{"compound": "Na4ScNp3S8", "space_group": "R-3m", "method": "r2SCAN", "depth of the other spin channel's band edge below the valence band maximum [eV]": 2.23, "spin splitting between the conduction band edges [eV]": 0.39}
{"compound": "Al3AuGa4La2", "space_group": "P-4m2", "method": "r2SCAN", "La 5d projected DOS at the Fermi level (states/eV per La atom)": 0.32, "La 4f projected DOS at the Fermi level (states/eV per La atom)": 0.10, "Au 5d projected DOS at the Fermi level (states/eV per Au atom)": 0.056, "Ga 4s projected DOS at the Fermi level (states/eV per Ga atom)": 0.036, "Ga 4p projected DOS at the Fermi level (states/eV per Ga atom)": 0.18, "Al 3p projected DOS at the Fermi level (states/eV per Al atom)": 0.11}